Computed values

orthorhombic N₂SiTi₄ (#63) by HSE => density of states within about 0.4 eV of the Fermi level 0.378 states/eV per atom
alpha-SnO (P4/nmm) by OFR2 => density of states within about 0.4 eV of the Fermi level 0.050 states/eV per atom
orthorhombic Al₃La₂Pt₄Si (#21) by GGA-PBEsol => density of states within about 0.4 eV of the Fermi level 0.580 states/eV per atom
cubic BiCuZn (#216), neutral copper vacancy (VCu), 24-atom host supercell by r²SCAN => density of states within about 0.4 eV of the Fermi level 0.318 states/eV per atom
tetragonal La₄Ni₃Sb₈ (#115), neutral antimony vacancy (VSb) (site 3 of 4), 30-atom host supercell by GGA-PBEsol => density of states within about 0.4 eV of the Fermi level 0.689 states/eV per atom
triclinic MoSeTe₃Ti (#2), neutral selenium vacancy (VSe), 24-atom host supercell by LDA (remark: doubtful: the average over energy may be far from the value at the Fermi level itself, and can even change the other way) => density of states within about 0.4 eV of the Fermi level 0.563 states/eV per atom
trigonal Si₇Zr₁₀ (#162), neutral zirconium vacancy (VZr) (site 1 of 3), 34-atom host supercell by BEEF-vdW => density of states within about 0.4 eV of the Fermi level 0.621 states/eV per atom
trigonal MgS₃Y₂ (#164), neutral sulfur vacancy (VS) (next to 3 Mg and 3 Y), 24-atom host supercell by LDA => density of states within about 0.4 eV of the Fermi level 0.283 states/eV per atom
tetragonal NiRh₂Ti (#123) by HSE => density of states within about 0.4 eV of the Fermi level 0.615 states/eV per atom
La2Ni3Zn5 (P-4m2), neutral Ni vacancy (5-fold site), 30-atom cell by GGA-PBEsol => density of states within about 0.4 eV of the Fermi level 0.643 states/eV per atom
tetragonal Sn₉SrY₂ (#123), aluminum-for-tin substitution (AlSn) (site 1 of 4), site fraction 1/18 by HSE => density of states within about 0.4 eV of the Fermi level 0.402 states/eV per atom
tetragonal trimolybdenum phosphide (Mo₃P) (#121) by GGA-PBEsol => density of states within about 0.4 eV of the Fermi level 0.690 states/eV per atom
SrAuSi (P-6m2), Li substituting for Au, 1 in 8 by r²SCAN => density of states within about 0.4 eV of the Fermi level 0.508 states/eV per atom
rhombohedral FeNb₂V₃ (#166), molybdenum-for-iron substitution (Mo_Fe), site fraction 1/4 by revTPSS => density of states within about 0.4 eV of the Fermi level 0.903 states/eV per atom
tetragonal Pt₉YZr₂ (#123), neutral platinum vacancy (VPt) (site 1 of 4), 24-atom host supercell by HSE => density of states within about 0.4 eV of the Fermi level 0.264 states/eV per atom
trigonal magnesium germanide (Mg₂Ge) (#157), lead-for-magnesium substitution (PbMg) (4-fold site), site fraction 1/18 by HISS => density of states within about 0.4 eV of the Fermi level 0.205 states/eV per atom
La2Cu3Si (P63/mmc) by LDA => density of states within about 0.4 eV of the Fermi level 0.462 states/eV per atom
tetragonal Co₂NbPt (#123), neutral niobium on the platinum site (NbPt), 32-atom host supercell by GGA-PBEsol => density of states within about 0.4 eV of the Fermi level 0.771 states/eV per atom, spin polarisation near the Fermi level -8.60 %, net spin moment of the cell 3.551 μB, largest spin moment on one atom 0.314 μB
CGaMo₂ MAX phase by BEEF-vdW => density of states within about 0.4 eV of the Fermi level 0.594 states/eV per atom
tetragonal Al₂Ga₂Yb (#139), neutral nitrogen interstitial (Nᵢ), 25-atom host supercell by r2SCAN+SOC (remark: doubtful) => density of states within about 0.4 eV of the Fermi level 1.652 states/eV per atom
hexagonal Al₃CuNb₂ (#194) by rev-vdW-DF2 => density of states within about 0.4 eV of the Fermi level 0.367 states/eV per atom
hexagonal BiC₂GaSc₄ (#187), neutral bismuth vacancy (VBi), 32-atom host supercell by GGA-PBEsol => density of states within about 0.4 eV of the Fermi level 0.487 states/eV per atom
orthorhombic Co₂Ge₂Y (#67), palladium-for-cobalt substitution (PdCo) (5-fold site), site fraction 1/12 by r²SCAN => density of states within about 0.4 eV of the Fermi level 0.658 states/eV per atom
orthorhombic Ge₃Ni₄Y₂Zn (#21), aluminum-for-nickel substitution (AlNi) (site 2 of 3), site fraction 1/12 by vdW-DF3-opt1 => density of states within about 0.4 eV of the Fermi level 0.578 states/eV per atom
tetragonal AgAuZr₂ (#99), neutral zirconium on the silver site (ZrAg), 32-atom host supercell by GGA-PBEsol => density of states within about 0.4 eV of the Fermi level 0.680 states/eV per atom
tetragonal V₃W (#123), niobium-for-tungsten substitution (Nb_W), site fraction 1/8 by HSE => density of states within about 0.4 eV of the Fermi level 1.086 states/eV per atom
beta-zirconium monosilicide, nickel-for-silicon substitution (NiSi), site fraction 1/12 by HSE => density of states within about 0.4 eV of the Fermi level 0.348 states/eV per atom
tetragonal Au₉Mg₂Zn (#123), neutral boron interstitial (Bᵢ), 24-atom host supercell by HSEsol => density of states within about 0.4 eV of the Fermi level 0.240 states/eV per atom
Ni9Si2Sb (P4/mmm), neutral Sb-on-Ni antisite (site 4 of 4), 48-atom cell by GGA-PBEsol => density of states within about 0.4 eV of the Fermi level 0.634 states/eV per atom
tetragonal AuInPd₂ (#123), neutral hydrogen interstitial (Hᵢ), 32-atom host supercell by HISS => density of states within about 0.4 eV of the Fermi level 0.165 states/eV per atom
Ca2Zn3 (Immm) by HISS => density of states within about 0.4 eV of the Fermi level 0.434 states/eV per atom
rhombohedral gold (Au) (#166) by r²SCAN => density of states within about 0.4 eV of the Fermi level 0.260 states/eV per atom